DFT results

According to DD-PBE0 on HSE06 geometries, Zn incorporated on the Y sublattice in cubic yttrium sesquioxide in Ia-3, no. 206 (charge -2, spin 1/2, on the Y site with 6 O at a mean 2.28 Å, about C1 symmetry, nucleus: Y with 6 O at 2.25 to 2.35 Å, 3.17 Å from the atom with the most spin) (remark: this charge is never the stable one; the isotropic part lacks core polarization) has an isotropic ⁸⁹Y hyperfine coupling a of -21.2 MHz and an axial ⁸⁹Y hyperfine coupling b (A∥ = a + 2b) of -2.32 MHz.